Calculated properties

| Formula | Symmetry | Method | Bulk elastic modulus [GPa] |
|---|---|---|---|
| MgZn2HgS4 | I-4 | PET-MAD-S 1.6+D3(BJ) (machine-learned potential) | 68 |
| RbClF6 | R-3m, rhombohedral | PBEsol | 14 |